At the DFT-r2SCAN level, monoclinic AgCdInS3 [No. 8] shows an average volume per atom of 24.9 Å³ per atom.

At the DFT-HSE06 level, Hf2TaNbCr8 [P-4m2] (1 + 1 superlattice) shows an average volume per atom of 13.9 Å³ per atom.

According to DFT-PBEsol, YGa2 [C2/m] has a N(E) within ~0.4 eV of EF of 0.453 states/eV per atom.

At the r²SCAN+D3(BJ) level, rhombohedral TaSe2 (tantalum diselenide) [No. 166] shows a N(E) within ~0.4 eV of EF of 0.469 states/eV per atom.

At the mBJ level, orthorhombic Mg3ZnSe2S2 [No. 35] (1 + 1 superlattice) shows a median optical excitation energy of 7.673 eV.

At the DFT-r2SCAN level, tetragonal TaWN [No. 129] shows a ρ of 16.80 g/cm3, a mean nearest-neighbor separation of 2.200 angstrom, a cell parameter a of 3.085 angstrom, a unit-cell parameter c of 7.872 angstrom and a mean nearest-neighbour (NN) separation for tungsten of 2.195 angstrom.

At the LAK level, HfSnPb [C2/m] (2 + 2 superlattice) (remark: doubtful: it includes the strain energy of another functional's geometry) shows a heat of formation of 0.17 eV atom⁻¹.

According to DFT-PBEsol, YGaGe2 [P4/mmm] has a N(E) within ~0.4 eV of EF of 0.370 states/eV per atom, an isotropic shear modulus μ (Hill approximation) of 37.25 GPa, a Hill Young's modulus EH of 96.86 GPa, an elastic stiffness constant C11 of 119.8 GPa, an elastic stiffness constant C12 of 60.60 GPa and an elastic stiffness constant C13 of 64.11 GPa.

At the DFT-PBEsol level, ZrPdPtSiGe [C222] (2 + 2 superlattice) shows a power reflection coefficient at 589 nm of 50.08 %, a RI at 589 nm of 3.008, an imaginary refractive index (589 nm) of 2.835, a RI at 193 nm of 1.853 and an imaginary refractive index (193 nm) of 2.076.

According to DFT-r2SCAN, Ti4MnCr [Cmmm] (1 + 1 superlattice) has a computed band gap of 0.00 eV.

At the DFT-PBEsol level, trigonal Ba2Cu2BiAs [No. 164] (2 + 2 superlattice) shows a N(E) within ~0.4 eV of EF of 0.280 states/eV per atom.

At the DFT (LDA) level, tetragonal Hf2CrCd [No. 123] (remark: doubtful: it includes the strain energy of another functional's geometry) shows a heat of formation of 0.02 eV atom⁻¹.

At the HSEsol level, Ti2MoCo [P4/mmm] shows a computed band gap of 0.00 eV.

At the PET-OMAD-S (machine-learned potential) level, tetragonal CsBaSb [No. 129] shows a heat of formation of -0.76 eV atom⁻¹.

At the Stillinger-Weber (force field) level, tetragonal Cd4SSeTe2 [No. 82] shows an isotropic shear modulus μ (Hill approximation) of 25.85 GPa, a Hill Young's modulus EH of 65.88 GPa, an elastic stiffness constant C11 of 76.95 GPa, an elastic stiffness constant C12 of 35.55 GPa, an elastic stiffness constant C13 of 34.37 GPa and an elastic stiffness constant C33 of 74.95 GPa.

At the HSE06+D3(BJ) level, 6R-tantalum disulfide shows a heat of formation of -1.28 eV atom⁻¹. In the lab, TaS2 (hexagonal) shows a formation enthalpy of -354 kJ/mol (298 K).

At the DFT-PBEsol level, orthorhombic Ni2SnSb [No. 38] shows a N(E) within ~0.4 eV of EF of 0.487 states/eV per atom.

According to DFT-PBEsol, orthorhombic ordered Sn0.5Ge0.5O2 [No. 65] has an average volume per atom of 10.8 Å³ per atom.

At the SOGGA level, monoclinic Na4SiGeO6 [No. 8] (2 + 2 superlattice) shows an electron effective mass of 0.45 m_e.

At the TASK level, trigonal GdInO3 (gadolinium indate) [No. 164] (2 + 2 superlattice) shows a computed band gap of 2.60 eV.

At the DFT-PBEsol level, orthorhombic TiVB2 [No. 26] (1 + 1 superlattice) shows an average volume per atom of 9.6 Å³ per atom.

According to DFT-r2SCAN, Co2Cu3Pd3 [Pmmm] (1 + 1 superlattice) has an average volume per atom of 13.0 Å³ per atom.

According to DFT-PBEsol, orthorhombic Zr2PdPtCu2In2 [No. 47] (2 + 2 superlattice) has a heat of formation of -0.53 eV atom⁻¹.

At the optB88-vdW level, TaPtSe4 [P-3m1] (1 + 1 superlattice) shows a N(E) within ~0.4 eV of EF of 0.356 states/eV per atom, an isotropic shear modulus μ (Hill approximation) of 23.56 GPa, a Hill Young's modulus EH of 59.76 GPa, an elastic stiffness constant C11 of 126.3 GPa, an elastic stiffness constant C12 of 36.38 GPa and an elastic stiffness constant C13 of 19.95 GPa.

At the DFT-PBEsol level, tetragonal TlKCdO2 [No. 107] shows a harmonic average of the effective mass of holes over crystal directions of 0.593 m_e.

At the DFT-PBEsol level, orthorhombic In3Ga3As2Sb4 [No. 21] (2 + 2 superlattice) shows an average volume per atom of 23.3 Å³ per atom.

According to DFT (LDA), orthorhombic NbGeO4 [No. 65] (1 + 1 superlattice) has a N(E) within ~0.4 eV of EF of 0.216 states/eV per atom.

According to DFT-r2SCAN, chalcopyrite AgAlS2 [I-42d] has a heat of formation of -0.92 eV atom⁻¹.

According to DFT-r2SCAN, BSiGeAs [I212121] (1 + 1 superlattice) has an average volume per atom of 17.0 Å³ per atom.

According to DFT-PBEsol, tetragonal AgAu2InBi2 [No. 115] has a power reflection coefficient at 589 nm of 69.47 %, a RI at 589 nm of 1.774, an imaginary refractive index (589 nm) of 3.942 and an imaginary refractive index (193 nm) of 1.807.

At the DFT-r2SCAN level, tetragonal ordered Mg0.5Cd0.5Se [No. 123] shows a N(E) within ~0.4 eV of EF of 0.125 states/eV per atom.

According to DFT-PBEsol, tetragonal CeAgOS [No. 129] has a ρ of 7.205 g/cm3, a mean nearest-neighbor separation of 2.495 angstrom, a cell parameter a of 3.921 angstrom, a unit-cell parameter c of 8.877 angstrom and an average distance from Ag to its 4 nearest neighbors of 2.672 angstrom.